HSE06 + SOC gives In0.125Al0.875P/Al0.9375Ga0.0625As0.9375Sb0.0625 on GaAs(001) a CBO (Al₀.₉₃₇₅Ga₀.₀₆₂₅As₀.₉₃₇₅Sb₀.₀₆₂₅ relative to In₀.₁₂₅Al₀.₈₇₅P) of 0.332 eV, a VBO (In₀.₁₂₅Al₀.₈₇₅P relative to Al₀.₉₃₇₅Ga₀.₀₆₂₅As₀.₉₃₇₅Sb₀.₀₆₂₅) of -0.493 eV, a computed Eg(In₀.₁₂₅Al₀.₈₇₅P) of 1.949 eV and a computed Eg(Al₀.₉₃₇₅Ga₀.₀₆₂₅As₀.₉₃₇₅Sb₀.₀₆₂₅) of 1.788 eV.